DFT results

Q: What does r²SCAN give for ZrPtSi (space group F-43m) (on the lattice of TiPtSi)?
A: The B0 is 271 GPa.

Task: estimate the GGA-PBEsol result for tetragonal lead tin titanium oxide (Pb₂SnTiO₆) (space group #99).
Answer: B0 121 GPa

Q: What does MACE-MPA-0 (machine-learned potential) give for monoclinic scandium tantalum niobium oxide (Sc₂TaNbO₈) (space group #5)?
A: The B0 is 145 GPa.

Q: What does MACE-MPA-0 (machine-learned potential) give for PdIn (space group Pm-3m)?
A: The B0 is 105 GPa.

Q: What does EAM (force field) give for hexagonal intermetallic Co₂AgAl (space group #187)?
A: The B0 is 127 GPa.

Q: What does r²SCAN give for trigonal Ga₃P₂Sb (space group #156)?
A: The B0 is 74 GPa.

Q: What does r²SCAN give for zinc-blende GeC?
A: The B0 is 188 GPa.

Task: estimate the r²SCAN result for cubic Hf₄C₃N (space group #221).
Answer: B0 265 GPa

Task: estimate the PET-OMat-S (machine-learned potential) result for monoclinic palladium nickel platinum silicide (PdNi₃Pt₂Si₂) (space group #6).
Answer: B0 193 GPa

Task: estimate the GFN1-xTB (tight binding) result for NiAs-type AlAs (space group P63/mmc) (remark: doubtful: it relaxed to a cell whose proportions differ from the given one's by over 8%).
Answer: B0 85 GPa
Measurements on it find a bulk modulus of 73 GPa (NiAs type, high-pressure phase, extrapolated to zero pressure, EDXD).

Q: What does GGA-PBEsol give for Ru3Pt (space group Pm-3m) (on the lattice of Fe3Pt)?
A: The B0 is 540 GPa.

Q: What does PET-MAD-S 1.6 (machine-learned potential) give for Al4PAs3 (space group Pmm2)?
A: The B0 is 70 GPa.

Task: estimate the EAM (force field) result for orthorhombic intermetallic Fe₂Co₃Pt₃ (space group #69).
Answer: B0 200 GPa

Task: estimate the GGA-PBE result for Co (space group Fd-3m).
Answer: B0 188 GPa
In experiments on Co (P63/mmc), the bulk modulus is 191 GPa (298 K).

Q: What does MACE-MPA-0 (machine-learned potential) give for monoclinic Pb₄SSeTe₂ (space group #10)?
A: The B0 is 42 GPa.

Q: What does PET-OMat-S (machine-learned potential) give for trigonal Zn₃Cd₅S₇Se (space group #156)?
A: The B0 is 55 GPa.

Q: What does MACE-MPA-0 (machine-learned potential) give for wolframite-type TaGaO₄?
A: The B0 is 185 GPa.

Q: What does GGA-PBE give for hexagonal LaH₂Cl (space group #191)?
A: The B0 is 46 GPa.

Task: estimate the PET-OMat-S (machine-learned potential) result for tetragonal zirconium ruthenium platinum silicide (ZrRuPtSi₂) (space group #119).
Answer: B0 186 GPa

Q: What does PET-OMat-S (machine-learned potential) give for tetragonal intermetallic PtCu₂Al₃ (space group #123)?
A: The B0 is 133 GPa.

Q: What does GGA-PBEsol give for L10 PdFe (space group #123)?
A: The B0 is 196 GPa.

Q: What does GGA-PBEsol give for tetragonal sodium gold selenide (NaAuSe) (space group #129)?
A: The B0 is 43 GPa.

Q: What does PET-OMat-S+D3(BJ) (machine-learned potential) give for monoclinic AlB₅N₃As₃ (space group #5)?
A: The B0 is 50 GPa.

Task: estimate the MACE-MPA-0 (machine-learned potential) result for PbGeSi (space group P3m1).
Answer: B0 49 GPa